Calculated properties

Compound; Case; Method; Remark; Result
β-Si3N4(10-10) with 4.5 × 10¹⁴ NH2/cm² and 4.5 × 10¹⁴ NH/cm²; etch step (*N)3Si(NH2) + HCl(g) → (*N)2SiCl(NH2) + *NH (HCl breaking the Si-N back bond), simulation box with 1.32 nm² in-plane area; HSE06-D3(BJ)//r²SCAN+rVV10 with a CCSD(T) cluster correction; "not checked against measurements; a proton is already shared or passed in the adsorbed state"; binding energy of the reactant to the surface (negative if bound) -1.38 eV
chlorinated α-Al2O3 (0001) surface with 5.1 terminal Cl and 5.1 bridging OH groups per square nanometre; reaction O-H* + SiH(NMe2)3 → O-SiH(NMe2)2* + HNMe2 (first ligand exchange), slab model with a 1.37 nm² lateral cell; r²SCAN+rVV10; not checked against measurements; "binding energy before reaction (negative if bound) -0.47 eV; reaction energy from separated reactants to separated products 0.99 eV; best-site reaction energy including product desorption, from separated reactants to separated products (best of the sites found) -0.09 eV; reaction energy from separated reactants to adsorbed products, before desorption 0.54 eV; desorption energy of the gas-phase product 0.45 eV"
low-cristobalite SiO2(101) carrying 4.9 single (Q³) SiOH groups per 100 Å²; "reaction O-Nb(OEt)4* + H2O → O-Nb(OH)(OEt)3* + EtOH (co-reactant's ligand exchange; following O-H* + Nb(OEt)5 → O-Nb(OEt)4* + EtOH; the grafted Nb is bonded to one O and one OH of the surface), simulation box cross-sectional area: 1.63 nm2"; rev-vdW-DF2//r²SCAN+rVV10; not checked against measurements; "initial-state adsorption energy ΔE_ads (negative if energetically favourable) -0.82 eV; reaction energy from separated reactants to separated products 0.62 eV; final-state energy with the by-product desorbed, referenced to the isolated reactants (best site found) 0.12 eV; reaction energy from isolated reactants to adsorbed products (before desorption) -0.70 eV; E_des of the gas-phase product 1.32 eV"
six-coordinated surface site of ScF3(100); ligand transfer F* + Si(CH3)4 → CH3* + SiF(CH3)3, which hands CH3 to a top Sc atom (originally bonded to 6 F), periodic surface cell, 1.62 nm² in area; r²SCAN+rVV10; not checked against measurements; "initial-state adsorption energy E_ads (negative values indicate binding) -0.87 eV; reaction energy from the separated reactants to the separated products 1.17 eV; reaction energy from the separated reactants to the adsorbed products, before desorption 0.28 eV; desorption energy of the volatile product 0.89 eV; net reaction energy including product desorption, relative to the separated reactants, for the lowest-energy surface form found 1.01 eV"
fluorine-terminated bixbyite-type In2O3(111) with a F surface density of 3.4 nm⁻²; ligand transfer F* + SiHCl(CH3)2 → Cl* + SiHF(CH3)2, which hands Cl to a top In atom (originally bonded to 3 O and 3 F), periodic surface cell, 1.78 nm² in area; HSE06-D3(BJ)//r²SCAN+rVV10; "not checked against measurements; the reagent may bind far more strongly at the surface's O"; initial-state adsorption energy E_ads (negative values indicate binding) -0.56 eV
2×1-reconstructed Si0.5Ge0.5(100) surface, one F per dimer atom; etch step F2(g) → F (on a further Ge and a further Si) + F (on the site's own Si), with the surface's Ge-Si parted (the first reaction of F2 near the Si-Ge dimer bond of (*Ge)2(*GeF)SiF), near the site: one Ge atom starts bonded to F at 1.74, Si at 2.40, Si at 2.41, Si at 2.46 Å, 1.22 nm² cell; HSE06-D3(BJ)//r²SCAN+rVV10; "not checked against measurements; one random arrangement of the alloy"; "initial-state adsorption energy E_ads (negative values indicate binding) 0.00 eV; reaction energy ΔEr from the isolated reactants to the product -6.61 eV"
bare GaN(10-10); reaction ZnEt2 → ZnEt* + Et* (dissociative adsorption), simulation box cross-sectional area: 0.99 nm2; RPBE//r²SCAN+rVV10; "not checked against measurements; crowded by its periodic images"; initial-state adsorption energy ΔE_ads (negative if energetically favourable) -0.02 eV
H-terminated Ge(100)-(2×1) with one H per dimer atom; reaction Ge-H* + Ti(OiPr)4 → Ge-Ti(OiPr)3* + iPrOH (ligand exchange on a hydrogen-ended surface), slab model with a 1.28 nm² lateral cell; rev-vdW-DF2//r²SCAN+rVV10; not checked against measurements; "binding energy before reaction (negative if bound) -0.74 eV; reaction energy from separated reactants to separated products 0.09 eV; reaction energy from separated reactants to adsorbed products, before desorption -0.34 eV; desorption energy of the gas-phase product 0.42 eV"
non-crystalline AlOF; ligand transfer F* + SOCl2 → Cl* + SOFCl, which hands Cl to a top Al atom (originally bonded to 4 F and 2 O), periodic surface cell, 1.39 nm² in area; HSE06-D3(BJ)//r²SCAN+rVV10; "not checked against measurements; one site of one small amorphous model; the starting site has a lower form"; "initial-state adsorption energy E_ads (negative values indicate binding) -1.01 eV; reaction energy from the separated reactants to the separated products 0.17 eV; reaction energy from the separated reactants to the adsorbed products, before desorption 0.56 eV"
monoclinic HfO2(001) hydroxylated to 7.6 bridging OH/nm²; "reaction O-Zr(C5H5)(NMe2)2* + H2O → O-Zr(C5H5)(NMe2)(OH)* + HNMe2 (co-reactant's ligand exchange; following O-H* + ZrCp(NMe2)3 → O-Zr(C5H5)(NMe2)2* + HNMe2; the grafted Zr is bonded to two O and one OH of the surface), simulation box cross-sectional area: 1.06 nm2"; RPBE//r²SCAN+rVV10; not checked against measurements; "initial-state adsorption energy ΔE_ads (negative if energetically favourable) -0.20 eV; reaction energy from separated reactants to separated products -1.42 eV; final-state energy with the by-product desorbed, referenced to the isolated reactants (best site found) -2.08 eV; reaction energy from isolated reactants to adsorbed products (before desorption) -0.53 eV; E_des of the gas-phase product -0.88 eV"
bare alpha-MoO3(010); ligand transfer O* + PF5 → O-PF4* + F*, which hands F to a top Mo atom (originally bonded to 6 O), periodic surface cell, 1.29 nm² in area; r²SCAN+rVV10; "not checked against measurements; the slab may be too thin"; initial-state adsorption energy E_ads (negative values indicate binding) -0.31 eV
monoclinic ZrO2(-111) hydroxylated to 4.5 bridging OH/nm²; "reaction O-AlMe(OiPr)* + H2O → O-Al(OH)(OiPr)* + CH4 (co-reactant's ligand exchange; following O-H* + AlMe2(OiPr) → O-AlMe(OiPr)* + CH4; the grafted Al is bonded to two O of the surface), simulation box cross-sectional area: 1.33 nm2"; HSE06-D3(BJ)//r²SCAN+rVV10; "not checked against measurements; includes a rearrangement of the surface"; initial-state adsorption energy ΔE_ads (negative if energetically favourable) -1.24 eV
β-ZrF4 (100) surface; ligand transfer F* + SiCl3(CH3) → Cl* + SiFCl2(CH3), which hands Cl to a top Zr atom (originally bonded to 6 F), periodic surface cell, 1.54 nm² in area; HSE06-D3(BJ)//r²SCAN+rVV10; not checked against measurements; "initial-state adsorption energy E_ads (negative values indicate binding) -0.69 eV; reaction energy from the separated reactants to the separated products -0.24 eV; reaction energy from the separated reactants to the adsorbed products, before desorption -0.74 eV; desorption energy of the volatile product 0.50 eV"
bare Ge(001)-2×1 surface; "reaction SbH3(g) → SbH2* + H* (dissociative adsorption; SbH2 goes to the Ge atom and H to the Sn atom) at neighbouring atoms of two dimers in one row (bare Ge and bare Sn), slab model with a 2.56 nm² lateral cell"; RPBE//r²SCAN+rVV10; not checked against measurements; "binding energy before reaction (negative if bound) -0.15 eV; overall reaction energy, from the separated reactants to the product -0.53 eV"
otherwise H-covered diamond(110); "reaction C2H2(g) → C2H2* (addition to dangling bonds; one C atom bonds to the bare site) at a bare C atom, hydrogen attached to an adjacent carbon atom, in-plane cell area 1.07 nm²"; r²SCAN+rVV10; not checked against measurements; "initial-state adsorption energy ΔE_ads (negative if energetically favourable) -0.24 eV; ΔE from reactants at infinite separation to product -0.48 eV"
clean GaAs (110) facet; "reaction Ga(C2H5)3(g) → Ga(C2H5)2* + C2H5* (dissociative adsorption; Ga(C2H5)2 goes to the As atom and C2H5 to the Ga atom) at two top atoms that face each other across a trough (bare Ga and bare As), slab model with a 1.35 nm² lateral cell"; RPBE//r²SCAN+rVV10; not checked against measurements; "binding energy before reaction (negative if bound) 0.35 eV; overall reaction energy, from the separated reactants to the product 0.19 eV"
LiF(100); ligand transfer F* + SiCl2(CH3)2 → Cl* + SiFCl(CH3)2, which hands Cl to a top Li atom (originally bonded to 5 F), 1.18 nm² cell; ωB97M-V//r²SCAN+rVV10; not checked against measurements; "initial-state adsorption energy E_ads (negative values indicate binding) -0.39 eV; reaction energy from the separated reactants to the adsorbed products, before desorption 0.37 eV; net reaction energy including product desorption, relative to the separated reactants, for the lowest-energy surface form found -0.20 eV"
amorphous InGaZnO4 with a surface OH density of 6.9 nm⁻²; reaction O-H* + In(NMe2)3 → O-In(NMe2)2* + HNMe2 (first ligand exchange), simulation box cross-sectional area: 1.16 nm2; HSE06-D3(BJ)//r²SCAN+rVV10; "not checked against measurements; one patch of a glass that a learned potential made"; "initial-state adsorption energy ΔE_ads (negative if energetically favourable) -3.16 eV; reaction energy from separated reactants to separated products -1.83 eV; final-state energy with the by-product desorbed, referenced to the isolated reactants (best site found) -2.55 eV; reaction energy from isolated reactants to adsorbed products (before desorption) -2.55 eV; E_des of the gas-phase product 0.73 eV"
bare A face of InP(111) reconstructed with 2×2 periodicity; "reaction Ga(CH3)3(g) → Ga(CH3)2* + CH3* (dissociative adsorption; Ga(CH3)2 goes to the P atom and CH3 to the In atom) at two bonded surface atoms (bare In and bare P), slab model with a 1.80 nm² lateral cell"; ωB97M-V//r²SCAN+rVV10; not checked against measurements; "binding energy before reaction (negative if bound) -0.85 eV; overall reaction energy, from the separated reactants to the product -1.29 eV"
Si(100)-(2×1):NH2,H with one NH2 and one H per dimer and the NH2 groups aligned along one side of the row; reaction N-H* + SiH2Cl2 → N-SiH2Cl* + HCl (first ligand exchange), slab model with a 1.18 nm² lateral cell; r²SCAN+rVV10; not checked against measurements; binding energy before reaction (negative if bound) -0.41 eV
TiO2 (rutile, P4₂/mnm, clean (110) surface); ligand transfer O* + COF2 → O-COF* + F*, which hands F to a top Ti atom (originally bonded to 5 O), periodic surface cell, 1.15 nm² in area; r²SCAN+rVV10; "not checked against measurements; sensitive to the slab's thickness"; "initial-state adsorption energy E_ads (negative values indicate binding) -1.27 eV; reaction energy ΔEr from the isolated reactants to the product -2.50 eV"
clean InAs (110) facet; "reaction PH3(g) → PH2* + H* (dissociative adsorption; PH2 goes to the In atom and H to the As atom) at two bonded surface atoms (bare In and bare As), slab model with a 1.57 nm² lateral cell"; HSE06-D3(BJ)//r²SCAN+rVV10; not checked against measurements; "binding energy before reaction (negative if bound) -0.82 eV; overall reaction energy, from the separated reactants to the product -0.61 eV"
Pt(111) surface, no adsorbates or surface termination groups; reaction NH3 → NH2* + H* (dissociative adsorption), slab model with a 1.07 nm² lateral cell; r²SCAN+rVV10; "not checked against measurements; its electronic state is in doubt"; "binding energy before reaction (negative if bound) -1.31 eV; overall reaction energy, from the separated reactants to the product -0.08 eV; reaction energy at the most stable site found, from separated reactants to product -0.75 eV"
4H-SiC(0001) with every top Si atom capped by one OH; reaction O-H* + WF6 → O-WF5* + HF (first ligand exchange), slab model with a 0.98 nm² lateral cell; HSE06-D3(BJ)//r²SCAN+rVV10; "not checked against measurements; on the hexagonally stacked one of this polytype's two terraces; that state lies past the path's highest saddle"; binding energy before reaction (negative if bound) -0.20 eV